Task: estimate the PBE result for Ta2NbN3 in P-6 (+2% biaxial strain in the (10-10) plane).
Answer: volume per atom 11.8 Å3/atom

Q: What does WC give for Zr₂CN in P4/mmm?
A: The density of states within about 0.4 eV of the Fermi energy is 0.266 states/eV per atom.

Q: What does SCAN give for ZrGe₃O₈ in P2/c (P2/c ordered phase, 50% dissimilar pairs) (remark: doubtful: it includes the strain energy of another functional's geometry)?
A: The heat of formation is -2.20 eV/atom.

Q: What does PBEsol give for ZrTiPd₂Sn₂ in P4̄m2?
A: The bulk elastic modulus is 132 GPa.

Task: estimate the PET-MAD-S 1.6 (machine-learned potential) result for Lu₄AsPSe₃ in P6̄m2.
Answer: bulk elastic modulus 68 GPa

Task: estimate the r2SCAN result for ordered Sn₀.₂₅Si₀.₇₅ in P3m1 (P = 1.5 GPa).
Answer: lattice constant a 3.976 angstrom, cell length c 26.72 angstrom, density ρ 3.685 g/cm^3, average nearest-neighbour interatomic distance 2.420 angstrom, minimum distance from Sn to its nearest neighbors 2.505 angstrom and longest center-to-vertex distance in the Sn coordination polyhedron 2.692 angstrom

Task: estimate the MEAM (force field) result for L11 PtCu in R3̄m.
Answer: volume per atom 13.8 Å3/atom

Q: What does PET-OMat-S (machine-learned potential) give for Co₄NiSi₁₀ in C2/m?
A: The lowest q = 0 optical phonon frequency ν_opt (minus sign if imaginary) is 120.7 cm-1.

Task: estimate the EAM (force field) result for CoAgCu₂ in P4/mmm (P = 2.5 GPa).
Answer: volume per atom 13.1 Å3/atom

Task: estimate the MACE-MPA-0 (machine-learned potential) result for MgCdZnO₃ in P3m1.
Answer: volume per atom 11.1 Å3/atom

Q: What does r2SCAN give for ZrWS4 in Pc?
A: The heat of formation is -0.97 eV/atom.

Task: estimate the PBE+D3(BJ) result for AlB5P6 in P-6m2.
Answer: volume per atom 17.0 Å3/atom